formula & symmetry & system & method & remark & result \\
\hline
LaTi$_2$Ni & P4/mmm & - & PBEsol & - & basal-plane ρλ 10.30 10⁻¹⁶ Ω m²; c-axis resistivity–mean free path product 11.88 10⁻¹⁶ Ω m²; Poisson's ratio (Hill) 0.306; v$_L$ (polycrystal) 4.417 km s⁻¹; transverse sound velocity v$_t$ of the polycrystalline aggregate 2.334 km s⁻¹; Θ$_D$ (elastic) 296.0 K \\
rock-salt LaO & Fm-3m & +3% biaxial strain in the (001) plane, other dimensions held & PBEsol & - & basal-plane ρλ 9.045 10⁻¹⁶ Ω m²; c-axis resistivity–mean free path product 8.640 10⁻¹⁶ Ω m²; energy relative to the unstrained structure 28.88 meV/atom; mean in-plane stress (negative in compression) 8.541 GPa \\
PtPd & P-6m2 & - & r2SCAN & - & basal-plane ρλ 4.037 10⁻¹⁶ Ω m²; c-axis resistivity–mean free path product 11.00 10⁻¹⁶ Ω m²; E − E(CuPt-type) 49.79 meV/atom \\
SrN2 & I4/mmm & - & GAM & - & basal-plane ρλ 16.13 10⁻¹⁶ Ω m²; c-axis resistivity–mean free path product 7.690 10⁻¹⁶ Ω m² \\
NbCu$_2$Al & P4mm & - & r2SCAN & - & basal-plane ρλ 11.11 10⁻¹⁶ Ω m²; c-axis resistivity–mean free path product 15.41 10⁻¹⁶ Ω m² \\
Ag$_2$Cu & I4/mmm & - & r2SCAN & - & basal-plane ρλ 8.175 10⁻¹⁶ Ω m²; c-axis resistivity–mean free path product 8.650 10⁻¹⁶ Ω m² \\
Lu$_2$Ga & I4/mmm & at the lattice parameters of Y$_2$Ga & r2SCAN & - & basal-plane ρλ 15.01 10⁻¹⁶ Ω m²; c-axis resistivity–mean free path product 38.78 10⁻¹⁶ Ω m² \\
MgScSe$_2$ & R$\bar{3}$m & - & r2SCAN & - & basal-plane ρλ 14.58 10⁻¹⁶ Ω m²; c-axis resistivity–mean free path product 28.81 10⁻¹⁶ Ω m² \\
ZnYPd2 & P4/mmm & - & r2SCAN & - & basal-plane ρλ 12.67 10⁻¹⁶ Ω m²; c-axis resistivity–mean free path product 11.46 10⁻¹⁶ Ω m² \\
Hf$_2$C & P$\bar{3}$m1 & - & r2SCAN & - & basal-plane ρλ 11.20 10⁻¹⁶ Ω m²; c-axis resistivity–mean free path product 24.59 10⁻¹⁶ Ω m² \\
PtGa & P63/mmc & on the lattice of PtSn & PBEsol & - & basal-plane ρλ 11.24 10⁻¹⁶ Ω m²; c-axis resistivity–mean free path product 19.82 10⁻¹⁶ Ω m² \\
SrAl2SiSn & P3m1 & - & PBEsol & - & basal-plane ρλ 31.90 10⁻¹⁶ Ω m²; c-axis resistivity–mean free path product 107.3 10⁻¹⁶ Ω m²; Poisson's ratio (Hill) 0.328; v$_L$ (polycrystal) 4.528 km s⁻¹; transverse sound velocity v$_t$ of the polycrystalline aggregate 2.293 km s⁻¹; Θ$_D$ (elastic) 262.9 K \\
Ru2Cu & I4/mmm & - & PBEsol & - & basal-plane ρλ 5.501 10⁻¹⁶ Ω m²; c-axis resistivity–mean free path product 11.88 10⁻¹⁶ Ω m² \\
Hf2Mo & C2/m & - & PBEsol & doubtful: it relaxed to a cell whose proportions differ from the given one's by over 8% & basal-plane ρλ 6.113 10⁻¹⁶ Ω m²; c-axis resistivity–mean free path product 10.11 10⁻¹⁶ Ω m² \\
ZrW3Ge2 & I4mm & - & PBEsol & - & basal-plane ρλ 26.44 10⁻¹⁶ Ω m²; c-axis resistivity–mean free path product 42.29 10⁻¹⁶ Ω m²; Poisson's ratio (Hill) 0.412 \\
bcc niobium & - & +1.5% axial strain along [001] at fixed cross-section & BLYP & - & basal-plane ρλ 4.027 10⁻¹⁶ Ω m²; c-axis resistivity–mean free path product 4.064 10⁻¹⁶ Ω m²; energy relative to the unstrained structure 2.110 meV/atom; axial stress under uniaxial loading (tensile positive) 3.117 GPa \\
RuCuGa$_2$ & P4/mmm & at the lattice parameters of RuIrGa$_2$ & r2SCAN & - & basal-plane ρλ 8.670 10⁻¹⁶ Ω m²; c-axis resistivity–mean free path product 12.34 10⁻¹⁶ Ω m² \\
Mo2C & R-3m & - & GAM & - & basal-plane ρλ 7.092 10⁻¹⁶ Ω m²; c-axis resistivity–mean free path product 12.13 10⁻¹⁶ Ω m² \\
PdAuO$_2$ & R$\bar{3}$m & - & PBEsol & - & basal-plane ρλ 9.762 10⁻¹⁶ Ω m²; c-axis resistivity–mean free path product 17.92 10⁻¹⁶ Ω m² \\
WNb$_2$Al & P4/mmm & - & r2SCAN & - & basal-plane ρλ 12.20 10⁻¹⁶ Ω m²; c-axis resistivity–mean free path product 19.41 10⁻¹⁶ Ω m² \\
La$_2$PTe & P4/mmm & - & r2SCAN & - & basal-plane ρλ 20.91 10⁻¹⁶ Ω m²; c-axis resistivity–mean free path product 22.67 10⁻¹⁶ Ω m² \\
Pt & Fm-3m & +3% uniaxial strain along [001], other dimensions held & r2SCAN & - & basal-plane ρλ 3.700 10⁻¹⁶ Ω m²; c-axis resistivity–mean free path product 3.756 10⁻¹⁶ Ω m²; energy relative to the unstrained structure 13.68 meV/atom; axial stress under uniaxial loading (tensile positive) 9.156 GPa \\
Zr$_2$CO & R$\bar{3}$m & - & r2SCAN & - & basal-plane ρλ 9.544 10⁻¹⁶ Ω m²; c-axis resistivity–mean free path product 30.71 10⁻¹⁶ Ω m² \\
PtAl$_4$Si & P4/mmm & - & PBEsol & - & basal-plane ρλ 17.39 10⁻¹⁶ Ω m²; c-axis resistivity–mean free path product 19.36 10⁻¹⁶ Ω m²; Poisson's ratio (Hill) 0.302; v$_L$ (polycrystal) 5.766 km s⁻¹; transverse sound velocity v$_t$ of the polycrystalline aggregate 3.070 km s⁻¹; Θ$_D$ (elastic) 394.5 K \\